First-principles data

Formula & Case & Functional & Remark & ¹⁷O quadrupole coupling C_Q (eQV_zz/h) [MHz] & η (EFG) \\
\hline
amorphous InGaZnO$_4$ generated with a cooling rate of 270 K/ps & O atom (neighbours Zn at 1.93 Å (which has 4 O), Zn at 2.05 Å (4 O), In at 2.18 Å (6 O), In at 2.39 Å (6 O); 2.59 Å from the defect) at an O vacancy (charge 0; the missing O was bonded to 1 In, 1 Ga and 2 Zn; nearest metals Ga at 1.5 Å, Zn at 1.8 Å, In at 2.3 Å, Zn at 2.6 Å and Ga at 3.4 Å) & HSE06 on r2SCAN geometries & such values missed their lab check; a learned potential made the glass; the structure isn't a minimum in HSE06; includes a lasting rearrangement of the glass; the sign means little, as η is near 1 & -1.53 & 0.81 \\